Q: What does TASK give for N on Si's site near the interface of HfO2/SiO2 on Si0.75Ge0.25(001) strained to Si (Si₀.₇₅Ge₀.₂₅ side, 2.7 Å from interface 1, i.e. the upper (001) face of Si₀.₇₅Ge₀.₂₅ meeting SiO₂) (remark: one site in one model; the same calculation in HSE06 missed its lab check)?
A: The E(0/-1) − EV, with EV of Si₀.₇₅Ge₀.₂₅ is 0.45 eV.

Q: What does hybrid DFT (HSE06) give for a Si vacancy close to the SiO₂/strained Si₀.₇₅Ge₀.₂₅(001) interface (in-plane lattice constant of Si) (distance into Si₀.₇₅Ge₀.₂₅ from interface 2: 3.3 Å, first coordination shell of 1 Ge and 3 Si) (remark: one site in one model; one charge is only metastable; a nearby site is lower; a lower state of another sort isn't counted; not converged with the cell's size; this method missed its lab check)?
A: The E(+1/0) − EV, with EV of Si₀.₇₅Ge₀.₂₅ is -0.30 eV, the energy from the +1/0 defect transition level up to the Si₀.₇₅Ge₀.₂₅ CBM is 1.21 eV, the (+1/0) charge transition level above the VBM of amorphous SiO₂ is 4.10 eV and the E_CBM(a-SiO₂) − ε(+1/0) is 3.37 eV.